First-principles data

When MnCo2Ga8 (Cmmm) is calculated with PBEsol, the polycrystalline longitudinal elastic wave velocity v_l is 5.061 km s⁻¹, the transverse acoustic velocity v_T in polycrystalline form is 2.786 km s⁻¹ and the θ_D^el is 370.4 K.
We ran PBEsol on Be4SbAsN6 (Cm) and found that its polycrystalline longitudinal elastic wave velocity v_l is 8.659 km s⁻¹, its transverse acoustic velocity v_T in polycrystalline form is 5.246 km s⁻¹ and its θ_D^el is 825.3 K.
We ran PBEsol on MnCo5Ga6 (Immm) and found that its polycrystalline longitudinal elastic wave velocity v_l is 5.165 km s⁻¹, its transverse acoustic velocity v_T in polycrystalline form is 2.643 km s⁻¹ and its θ_D^el is 389.4 K.
We ran MACE-MPA-0 (machine-learned potential) on Ga2Al3BSb4As2 (Cm) and found that its polycrystalline longitudinal elastic wave velocity v_l is 4.404 km s⁻¹, its transverse acoustic velocity v_T in polycrystalline form is 2.335 km s⁻¹ and its θ_D^el is 263.7 K.
When In3GaAl4N6P2 (Cm) is calculated with PET-OMAD-S (machine-learned potential), the polycrystalline longitudinal elastic wave velocity v_l is 6.763 km s⁻¹, the transverse acoustic velocity v_T in polycrystalline form is 3.666 km s⁻¹ and the θ_D^el is 500.0 K.
We ran PBEsol on IrRuRh3Pt2 (Cm) and found that its polycrystalline longitudinal elastic wave velocity v_l is 5.683 km s⁻¹, its transverse acoustic velocity v_T in polycrystalline form is 3.199 km s⁻¹ and its θ_D^el is 440.1 K.
When In3GaAsPSb2 (Amm2) is calculated with GAM, the polycrystalline longitudinal elastic wave velocity v_l is 3.756 km s⁻¹, the transverse acoustic velocity v_T in polycrystalline form is 2.195 km s⁻¹ and the θ_D^el is 228.8 K.
When Np4As3P (Im-3m) is calculated with PBEsol, the polycrystalline longitudinal elastic wave velocity v_l is 3.495 km s⁻¹, the transverse acoustic velocity v_T in polycrystalline form is 1.577 km s⁻¹ and the θ_D^el is 195.9 K.
When MgTaIrZn (F-43m) is calculated with MACE-MPA-0 (machine-learned potential), the polycrystalline longitudinal elastic wave velocity v_l is 4.288 km s⁻¹, the transverse acoustic velocity v_T in polycrystalline form is 2.062 km s⁻¹ and the θ_D^el is 274.5 K.
When Ga2AlAs3 (C2) is calculated with LDA, the polycrystalline longitudinal elastic wave velocity v_l is 5.223 km s⁻¹, the transverse acoustic velocity v_T in polycrystalline form is 3.001 km s⁻¹ and the θ_D^el is 353.6 K.
We ran r²SCAN on GdPd2Si (Pnma) and found that its polycrystalline longitudinal elastic wave velocity v_l is 4.595 km s⁻¹, its transverse acoustic velocity v_T in polycrystalline form is 2.281 km s⁻¹ and its θ_D^el is 291.8 K.
We ran PBEsol on VMoPt12Pd2 (I4/mmm) and found that its polycrystalline longitudinal elastic wave velocity v_l is 4.692 km s⁻¹, its transverse acoustic velocity v_T in polycrystalline form is 2.350 km s⁻¹ and its θ_D^el is 319.9 K.
When MnFe2Ni3 (Amm2) is calculated with PBEsol, the polycrystalline longitudinal elastic wave velocity v_l is 5.147 km s⁻¹, the transverse acoustic velocity v_T in polycrystalline form is 2.912 km s⁻¹ and the θ_D^el is 435.5 K.
We ran MACE-MPA-0 (machine-learned potential) on InGa3Al4N2P6 (Cm) and found that its polycrystalline longitudinal elastic wave velocity v_l is 6.048 km s⁻¹, its transverse acoustic velocity v_T in polycrystalline form is 3.113 km s⁻¹ and its θ_D^el is 387.9 K.
When In5GaP6 (C2) is calculated with PBEsol, the polycrystalline longitudinal elastic wave velocity v_l is 4.963 km s⁻¹, the transverse acoustic velocity v_T in polycrystalline form is 2.722 km s⁻¹ and the θ_D^el is 311.4 K.
We ran PBEsol on Cu4MoW3O14 (P1) and found that its polycrystalline longitudinal elastic wave velocity v_l is 3.925 km s⁻¹, its transverse acoustic velocity v_T in polycrystalline form is 1.873 km s⁻¹ and its θ_D^el is 273.5 K.